At the rev-vdW-DF2 level, Si2Cl6 adsorbed on Si-terminated Mo3Si(110) precovered with 8.9 Si per nm² (1.35 nm² cell) shows a chlorine–silicon bond length in the adsorbate of 2.05 Å and a Si–Si bond length in the adsorbate of 2.37 Å.

According to ωB97X-D3(BJ), the transition state for the gas-phase protolysis reaction SiHI(CH₃)₂ + HI → SiHI₂CH₃ + CH₄ (singlet reaction channel) has a length of the forming H–C bond of 1.22 Å and a Mayer bond order of the developing hydrogen–carbon bond of 0.53.

According to r²SCAN on r²SCAN+rVV10 geometries, an unsupported 6-cation-layer (010) slab cleaved from ferroelectric o-ZrO₂ (Pca21) (polar axis ∥ c, uncapped, 2×1 cell, Zr-site Al doping in the first subsurface cation plane, 2 Al and 1 O vacancy per 54 Å²) (remark: the same calculation in r2SCAN+rVV10 missed its lab check; the doped film is only metastable with the dopants in the middle; includes a rearrangement of a face with the dopants in the middle) has a segregation energy relative to the film center (negative = favorable) of -0.089 eV per Al.

At the HISS level, an In–Al defect pair (In_Ge–Al_Ge) in germanium (Ge) (net spin moment: 0 μB for charge 0, 1 μB for charge -1) (remark: the pair isn't bound at some charges; such values missed their lab check) shows a ΔE_rel at q = 0, initial geometry q = -1 of 0.15 eV, a Huang–Rhys factor on the q = 0 potential energy surface, starting from the q = -1 structure of 9.8, an effective mode energy in charge state 0, one-dimensional 0/-1 configuration coordinate of 15 meV, a ΔE_rel at q = -1, initial geometry q = 0 of 0.24 eV, a Huang–Rhys factor on the q = -1 potential energy surface, starting from the q = 0 structure of 11 and an effective mode energy in charge state -1, one-dimensional 0/-1 configuration coordinate of 21 meV.

According to DD-r²SCAN, a vacancy–Ga defect pair (V_Zn–Ga_Zn) in zinc monoxide (ZnO) (net spin moment: 2 μB for charge +1, 1 μB for charge 0) has a generalised configuration coordinate offset ΔQ between the +1 and 0 charge states of 2.69 amu^½ Å and a max. atomic displacement, +1/0 of 0.18 Å.

At the LAK ΔSCF on r²SCAN geometries level, an O atom (neighbours Zn at 1.90 Å (which has 4 O), Zn at 1.95 Å (4 O), Zn at 1.97 Å (4 O), Zn at 2.05 Å (4 O)) in amorphous In-Zn-O with In:Zn = 1:3 (pristine structure from quench run 7) (remark: not checked against measurements; a learned potential made the glass) shows an O 1s core-level shift (CLS) from the mean O binding energy in the pristine film of 0.02 eV.

According to DD-PBE0 on HSE06 geometries, Sr substituting for Al in aluminium nitride (AlN) (charge +1, spin 1, about Cs symmetry, nucleus: Al with 4 N at 1.85 to 1.90 Å, 1.9 Å from the atom with the most spin, mean of 4 alike) (remark: the isotropic part lacks core polarization) has an a_iso(²⁷Al) of -13.1 MHz and a ²⁷Al anisotropic hyperfine constant b (A∥ = a + 2b) of 0.39 MHz.

At the PBEsol ΔSCF on HSE06 geometries level, an O atom (bonded to 2 Si at 1.61 to 1.62 Å with an angle of 129°; 4.8 Å from the defect's centre; 6.1 Å into the amorphous SiO2 from the other interface) at interstitial H (charge -1; 5.2 Å into the amorphous SiO2 from the interface) in a stack of (001)-oriented monoclinic HfO₂ on amorphous SiO₂ (remark: atoms' shifts narrowly missed their lab check; one small model of the interface; includes this model's interface dipole) shows an O 1s XPS chemical shift from the mean line inside the monoclinic HfO₂ layer of the defect-free stack of 1.08 eV, an initial-state contribution to the O 1s core-level shift relative to the average line inside defect-free monoclinic HfO₂ of -0.63 eV and a total minus initial-state O 1s binding-energy shift, both referenced to the average inside monoclinic HfO₂ without the defect of 1.71 eV.